Q: What does r²SCAN give for Ag$_4$CuIn (space group Cm, no. 8)?
A: The cell length a is 14.63 Å, the b is 2.990 Å and the cell length c is 10.05 Å.

Q: What does HSE12s give for neutral Cu in an interstitial position (Cu$_{i}$) in Ge$_5$Si$_2$C (space group Cmm2, no. 35) (32-atom cell)?
A: The DOS within ~0.4 eV of E$_F$ is 0.095 states/eV per atom.